Calculated properties

compound; symmetry; system; functional; remark; result
diamond-cubic Ge; Fd-3m; interstitial H, at the measured lattice, charge 0, spin 1/2, about D3d symmetry, nucleus: Ge with 4 Ge at 2.45 Å, 6.95 Å from the atom with the most spin, mean of 6 alike; DD-PBE0 on HSE06 geometries; "this charge is never the stable one; probably depends on the cell's size"; net spin on the atom (in its Voronoi cell) 0.004 electrons
gaseous Ni(OH)(dmamp); -; name: (1-dimethylamino-2-methyl-2-propoxo)(hydroxo)nickel; binary-encounter-Bethe (BEB) theory on Hartree-Fock orbitals with an ωB97M-V threshold; "not checked against measurements; its ionization threshold is unsure"; "total electron-impact ionization cross section at 10 eV 0.0776 Å²; total electron-impact ionization cross section at 12 eV 0.393 Å²; total electron-impact ionization cross section at 15 eV 1.85 Å²; total electron-impact ionization cross section at 20 eV 6.02 Å²; total electron-impact ionization cross section at 30 eV 12.9 Å²; total electron-impact ionization cross section at 50 eV 19.6 Å²"
solid Ti(C18H15As)2Cl4 (C18H15As has SMILES c1ccc([As](c2ccccc2)c2ccccc2)cc1); -; molecular crystal, s.g. P-1, 1 formula unit per primitive cell, crystallographic disorder resolved into an ordered model; rev-vdW-DF2; this method missed its lab check on differences between like compounds; change in zero-point energy on sublimation -4.4 kJ/mol
Si-Si bond cleavage in SiH(SiH3)2-SiH3 (a cluster model of silicon) by HF2⁻ in aqueous solution; -; no explicit water beyond the model, etchant concentration 1 mol·L⁻¹, direct mechanism, no adduct formed; ωB97M-V/SMD//B3LYP-D4; "this method missed its lab check; B3LYP-D4 and ωB97M-V disagree, so the saddle may be misplaced; a lower path may exist; with so few waters the barrier may be far off"; "Gibbs energy barrier at 25 °C (largest rise from the reactants or any minimum reached first) 83.5 kJ/mol; log10 of the Eyring rate per bond in s⁻¹ (25 °C, 1 mol/L of etchant) -1.8; log10 of the second-order Eyring rate constant per bond in L mol⁻¹ s⁻¹ (25 °C, dilute limit) -1.8"
tetragonal zirconium trialuminide (ZrAl3); I4/mmm; D0₂₃ type, tensile loading in the [001] direction under uniaxial stress; r²SCAN; past the first instability in r2SCAN; "shortest Al-Al distance (among the unstrained crystal's neighbours, at the highest stress) 2.77 Å; longest Al-Al distance (among the unstrained crystal's neighbours, at the highest stress) 3.35 Å; shortest Zr-Al distance (among the unstrained crystal's neighbours, at the highest stress) 2.78 Å; longest Zr-Al distance (among the unstrained crystal's neighbours, at the highest stress) 3.22 Å"
adsorbate-free Mo (110) facet; -; "C atom (bonded to H, 2 C and Co; one of 3 alike) of intact adsorbed CoCp2, areal coverage of 0.89 per square nanometer"; RPBE ΔSCF on r²SCAN+rVV10 geometries; "not checked against measurements; partly dissociated, with a bond stretched by over 18%"; core-level C 1s binding-energy shift (relative to C bonded to 4 H in gaseous CH4, after adding the adsorbate-free surface's work function) -2.31 eV
W2N; I41/amd; free-standing 0.64 nm thick (100) film, 3 atomic layers; RPBE on rescaled r²SCAN geometries; this method missed its lab check on elements' work functions; work function 3.91 eV
model 2 of the SiO2/Si(111) interface; -; "O atom (bonded to 2 Si at 1.61 to 1.66 Å with an angle of 140°; 3.7 Å from the defect's centre; at the interface) at a Si dangling bond (backed by three Si, a centre of the Pb family) (charge -1; 1.2 Å into the Si from the interface) in a stack"; PBEsol ΔSCF on HSE06 geometries; "atoms' shifts narrowly missed their lab check; one small model of the interface"; "core-level O 1s binding-energy shift (relative to the mean line inside the amorphous SiO2 without the defect) -1.37 eV; initial-state part of the O 1s shift (relative to the mean line inside the amorphous SiO2 without the defect) -0.36 eV; final-state (screening) part of the O 1s shift (relative to the mean line inside the amorphous SiO2 without the defect) -1.01 eV"
the intermediate in the aqueous cleavage of the Si-N bond of Si(SiH3)3-NHSiH3 (a cluster model of silicon-rich nitride) by water; -; "3 further explicit waters, in pure water, associative path; at this point: adduct"; ωB97M-V/SMD//B3LYP-D4; -; "Si-N Wiberg bond order (bond to the leaving group) 0.69; intrinsic atomic orbital charge on the central Si 0.68 e; intrinsic atomic orbital charge on the leaving N -1.10 e; Si-O Wiberg bond order (new bond) 0.43"
Si3Ge (P-4m2) with V on 2.08% of the Si sites (7.5×10²⁰ cm⁻³); -; ordered alloy, periodic array of neutral dopants, site beside 2 Si and 2 Ge, at the undoped r2SCAN lattice, site symmetry mm2, no spin-orbit coupling; LAK on r²SCAN geometries; "not checked against measurements; another form is close in energy, and other methods may prefer it"; "shift of the valence band edge on doping (aligned at the host's cores) -0.158 eV; spectral weight kept by the valence band edge 81 %; share of the valence band edge on V 13 %; spin splitting of the valence band edge (minority minus majority) 0.124 eV; shift of the conduction band edge on doping (aligned at the host's cores) 0.056 eV; spectral weight kept by the conduction band edge 84 %"
α-AlF3(01-12) at its sixfold site; -; reaction Al(tfac)2* + F* → Al vacancy + AlF(tfac)2(g) (tfac = trifluoroacetylacetonate) at a top Al atom (originally bonded to 6 F), 1.92 nm² cell; rev-vdW-DF2//r²SCAN+rVV10; "not checked against measurements; a state may be metastable"; desorption energy of the etch product 4.82 eV
cubic magnesia (MgO); Fm-3m; Ti_Mg, spin state with total moment 0 μB for defect charge +2 and 1 μB for defect charge +1; HISS; such values missed their lab check; "relaxation energy (charge +2, from the geometry of charge +1) 1.38 eV; Huang Rhys factor (charge +2, from the geometry of charge +1) 17; effective phonon energy (charge +2, along the +2/+1 configuration coordinate) 79 meV; relaxation energy (charge +1, from the geometry of charge +2) 1.42 eV; Huang Rhys factor (charge +1, from the geometry of charge +2) 18; effective phonon energy (charge +1, along the +2/+1 configuration coordinate) 77 meV"
bare monoclinic ZrO2(001); -; ordered monolayer of the phosphonic acid C4H11O3P (R-PO(OH)2 → RPO3H* + H*, R = butyl, H* on a surface anion), 3.73 molecules per nm², 1 per cell; rev-vdW-DF2; "not checked against measurements; the surface may rebuild to a lower form"; "reaction energy per molecule (from the uncoated surface and the gas, negative if favourable) -3.48 eV; reaction energy per area (from the uncoated surface and the gas, negative if favourable) -13.0 eV/nm²"
iridium (111) surface, bare before adsorption, with 11.8 × 10¹⁴ O atoms/cm² adsorbed; -; reaction O(g) → O(surface), 0.76 nm² slab cell; rev-vdW-DF2//r²SCAN+rVV10; "r2SCAN+rVV10 missed its lab check; a rebuilt layer, which a real surface needn't reach"; mean reaction energy (from zero up to this coverage) -4.52 eV
Zr–N bond-breaking step in wet etching of surface-oxidized zirconium nitride by aqueous H2O2 (ZrF3-NH2 cluster, no O–O scission); -; 3 additional explicit H₂O, etchant at 1 mol L⁻¹, path starting with binding of the new group at the metal center; ωB97M-V/C-PCM//B3LYP-D4; "this method missed its lab check; includes the metal's uptake of water; the metal may hold too few waters"; Gibbs energy of the product complex relative to the separated reactants (25 °C) -191.0 kJ/mol
bare monoclinic HfO2(001); -; "N atom (bonded to 2 C and Hf, and to Hf of the surface; N-C 1.47 to 1.48 Å, N-Hf 2.52 Å, N-surface Hf 2.18 Å) of intact adsorbed HfCp(NMe2)3, coverage 0.95 per nm²"; r²SCAN+rVV10; "the surface is metastable, as it has a lower form; partly dissociated, with a bond stretched by over 18%; a bond of the surface opens"; height above the adsorbate-free surface's top heavy atom 1.1 Å
GeH(GeH3)(OH)-GeH3 + F⁻ + NH4⁺ in water, Ge-Ge bond cleavage (cluster model of germanium); -; direct reaction with 1 M pre-associated etchant without forming an adduct, 3 extra explicit solvent waters; r²SCAN-D4/SMD//B3LYP-D4; "this method missed its lab check; the change with temperature is unreliable; ωB97M-V's barriers for Ge and SiGe are far above those from measured etch rates"; log10 of the Eyring rate per bond in s⁻¹ (80 °C, 1 mol/L of preassociated etchant) -5.9
zinc blende gallium(III) phosphide; F-43m; S_P–S_P center, charge +1, spin 1/2, about C2v symmetry, nucleus: P with 4 Ga at 2.36 Å, 5.97 Å from the atom with the most spin, mean of 4 alike; PBEsol on HSE06 geometries; "this charge is never the stable one; the isotropic part lacks core polarization; in a test radical the isotropic part was over 25% off the all-electron value"; "isotropic ³¹P hyperfine coupling a 44.3 MHz; axial ³¹P hyperfine coupling b (A∥ = a + 2b) 2.02 MHz"
amorphous oxide with a metal composition of In:Ga:Zn = 2:3:1; -; metal with a share of the trapped electrons at an O vacancy (charge 0); r²SCAN ΔSCF; "not checked against measurements; a learned potential made the glass; some sites may ionize in a larger cell; some sites include a lasting rearrangement of the glass"; "core-level In 3d binding-energy shift (relative to its element's mean in the defect-free film, mean over 26 sites where that is In) -0.39 eV; core-level In 3d binding-energy shift (relative to its element's mean in the defect-free film, lowest of 26 sites where that is In) -1.17 eV; core-level In 3d binding-energy shift (relative to its element's mean in the defect-free film, highest of 26 sites where that is In) 0.07 eV; scatter (1σ) of the core-level In 3d binding-energy shift (over 26 sites where that is In) 0.29 eV; core-level In 3d binding-energy shift (relative to its element's mean in the defect-free film, mean over the 8 sites where it's bonded to 3 O) -0.43 eV; core-level In 3d binding-energy shift (relative to its element's mean in the defect-free film, mean over the 13 sites where it's bonded to 4 O) -0.35 eV"
bare W(110); -; Al atom (bonded to 4 W of the surface) of the adsorbed product of the step AlMe* → Al* + Me* (earlier: AlMe3 monomer dissociates at its bond to Me, then the fragment gives Me to the face), coverage 0.88 per nm²; r²SCAN on r²SCAN+rVV10 geometries; the product may have lower forms; "Bader charge of Al (ground state) 0.75 e; Bader charge of Al (with the core hole, counting its charge) -0.36 e; adsorbate's gain of Bader electrons with the core hole (which overstates the charge transfer) 2.08"
wurtzite-structured AlN(0001) thin film with ruthenium (0001) top and bottom electrodes shorted together; -; 8 cation planes thick, hcp Ru strained to fit the film, abrupt single-domain model, with 1/3 H added for each outermost cation at its top interface, at the top electrode; LDA on r²SCAN+rVV10 geometries; "the same calculation in r2SCAN+rVV10 missed its lab check; sensitive to the k-mesh; includes any change in the interface's bonding"; change in the electron barrier on polarization switching (pointing away from the electrode minus toward it) -0.04 eV
2H-molybdenum(IV) telluride; -; F_Te; r²SCAN+rVV10 with HSE06 band edges; this method missed its lab check; "transition level above valence band (+1/0) 0.79 eV; transition level below conduction band (+1/0) 0.40 eV"
AlCpI adsorbed on Al-terminated NiAl(100); -; -; optB88-vdW//rev-vdW-DF2; "the same calculation in rev-vdW-DF2 missed its lab check; an adsorbate's ring lies on the surface, and has nearly left its metal; some starts fell apart, so it may be short-lived"; formation energy (against Al(s), CH4(g), HI(g) and H2(g)) 1.95 eV
bare Cu(111); -; reaction AlMe2(OiPr) → AlMe(OiPr)* + Me* (dissociative adsorption), 0.88 nm² cell; transition-state theory on r²SCAN+rVV10; this method missed its lab check on barriers; "log10 of the rate constant of crossing the barrier in s⁻¹ (from the adsorbed state, 100 °C) 8.4; log10 of the rate constant of crossing the barrier in s⁻¹ (from the adsorbed state, 200 °C) 9.3; log10 of the rate constant of crossing the barrier in s⁻¹ (from the adsorbed state, 300 °C) 9.9; log10 of the rate constant of crossing the barrier in s⁻¹ (from the adsorbed state, 400 °C) 10.3"